Calculated properties

formula & symmetry & method & result \\
\hline
monoclinic sodium cerium chromium selenide (Na$_{3}$CeCr$_{2}$Se$_{6}$) & C2/m, #12 & r²SCAN & cerium 5d density of states at the Fermi energy per eV per cerium atom 0.012; cerium 4f density of states at the Fermi energy per eV per cerium atom 2.86; chromium 3d density of states at the Fermi energy per eV per chromium atom 0.10; selenium 4p density of states at the Fermi energy per eV per selenium atom 0.015 \\
hexagonal strontium ruthenium nitride (Sr$_{3}$RuN$_{3}$) & P6$_{3}$/m, #176 & r²SCAN & V/N 19.8 Å3/atom \\
tetragonal intermetallic MgIn$_{5}$Ga & P4/mmm, #123 & r²SCAN & real relative permittivity (n² − k²) at 633 nm -40; ε″(633 nm) 23 \\
TlInPaCl6 & P-31c & r2SCAN+rVV10 & energy above the convex hull 36 meV atom⁻¹; cohesive energy per atom 3.94 eV atom⁻¹; density ρ 4.16 g cm⁻³; E$_{form}$ (SOC) -1.724 eV atom⁻¹ \\
monoclinic potassium lithium tungsten sulfide (KLiWS$_{4}$) & P2$_{1}$/m, #11 & r2SCAN+rVV10 & electron band mass 1.30 m_e \\
monoclinic intermetallic Pd$_{5}$Ag$_{6}$ & C2/m, #12 & r²SCAN & average interband contribution to Im(ε) in the 800–2500 nm range 31 \\
orthorhombic titanium tin oxide (Ti$_{2}$Sn$_{3}$O$_{10}$) & Cmm2, #35 & HSE & computed energy band gap 3.59 eV \\
tetragonal intermetallic Ca$_{3}$YIn$_{12}$ & P4/mmm, #123 & r²SCAN & density of electronic states at ε$_{F}$ 0.41 per eV per atom \\
CaMgPd2Ga2 & P-3m1 & r²SCAN & EFG V$_{zz}$ (Ca) -1.13 ×10²¹ V/m²; Ca quadrupolar asymmetry parameter η$_{Q}$ 0.00; Ca quadrupolar coupling magnitude 1.11 MHz; highest Ca NQR frequency 0.238 MHz; EFG V$_{zz}$ (Mg) 1.02 ×10²¹ V/m²; Mg quadrupolar asymmetry parameter η$_{Q}$ 0.00 \\
monoclinic potassium yttrium actinium selenide (K$_{3}$Y$_{2}$AcSe$_{6}$) & C2/m, #12 & r2SCAN+rVV10 & average K Bader charge 0.80 e; average Y Bader charge 1.98 e; average Ac Bader charge 1.99 e; average Se Bader charge -1.39 e \\
orthorhombic Cr$_{2}$SnTeO$_{8}$ & Cmmm, #65 & r2SCAN+U & effective mass of holes in the a direction 7.9 m_e; m$_{h}$* along c 10 m_e; effective hole mass parallel to b 18 m_e \\
cubic calcium lanthanum antimonide (Ca$_{3}$LaSb$_{3}$) & P2$_{1}$3, #198 & r2SCAN+rVV10 & electron band mass 2.40 m_e \\
tetragonal intermetallic Ta$_{5}$W$_{4}$Rh & P4/mmm, #123 & r²SCAN & density of states at the Fermi level with spin-orbit coupling 0.54 per eV per atom; cohesive energy per atom with spin-orbit coupling (SOC) 7.51 eV atom⁻¹ \\
tetragonal gold silver germanide (Au$_{2}$AgGe) & P4/mmm, #123 & r²SCAN & real relative permittivity (n² − k²) at 633 nm -8.6; ε″(633 nm) 20 \\
orthorhombic CoSbS & Pbca, #61 & r²SCAN & average QTAIM atomic volume of Co 11.5 Å³; average QTAIM atomic volume of Sb 20.5 Å³; average QTAIM atomic volume of S 18.5 Å³ \\
monoclinic silver zinc antimonide (AgZnSb) & C2/m, #12 & r²SCAN & density of states at the Fermi level with spin-orbit coupling 0.11 per eV per atom \\
monoclinic ordered Sc$_{2}$Te$_{0.5}$Se$_{0.5}$ & P2$_{1}$/m, #11 & r²SCAN & total magnetic moment per atom 0.28 Bohr magnetons per atom \\
tetragonal strontium nickel palladium germanide (Sr$_{2}$NiPd$_{3}$Ge$_{4}$) & P$\bar{4}$m2, #115 & r²SCAN & density of electronic states at ε$_{F}$ 0.49 per eV per atom \\
monoclinic potassium uranium tin selenide (K$_{2}$U$_{2}$SnSe$_{6}$) & C2/m, #12 & r2SCAN+rVV10 & formation energy from the elements -1.37 eV atom⁻¹ \\
monoclinic rubidium neodymium dysprosium sulfide (Rb$_{3}$NdDy$_{2}$S$_{6}$) & C2/m, #12 & r2SCAN+rVV10 & average Rb Bader charge 0.80 e; average Nd Bader charge 1.96 e; average Dy Bader charge 1.97 e; average S Bader charge -1.38 e \\
trigonal intermetallic FrKNaBi & P$\bar{3}$m1, #164 & r2SCAN+rVV10 & Bi quadrupolar coupling magnitude 2.38 MHz; highest Bi NQR frequency 0.397 MHz \\
hexagonal cesium gold chloride (CsAuCl$_{2}$) & P6$_{3}$/mmc, #194 & r2SCAN+rVV10 & Cs 5p PDOS per atom integrated over occupied states 6.0; occupied Cs 5p band center relative to the valence band maximum -6.70 eV; Au 5d PDOS per atom integrated over occupied states 9.6; occupied Au 5d band center relative to the valence band maximum -1.47 eV; Cl 3p PDOS per atom integrated over occupied states 5.6; occupied Cl 3p band center relative to the valence band maximum -2.09 eV \\
orthorhombic intermetallic BaMg$_{2}$Cu & Cmcm, #63 & r²SCAN & elastic tensor component C$_{44}$ 16.5 GPa; elastic tensor component C$_{55}$ 29.5 GPa; elastic tensor component C$_{66}$ 19.0 GPa \\
monoclinic V$_{5}$Se$_{4}$S$_{4}$ & C2/m, #12 & r²SCAN & elastic tensor component C$_{11}$ 110 GPa; elastic tensor component C$_{12}$ 32.4 GPa; elastic tensor component C$_{13}$ 42.1 GPa; elastic tensor component C$_{22}$ 152 GPa; elastic tensor component C$_{23}$ 40.0 GPa; elastic tensor component C$_{33}$ 156 GPa \\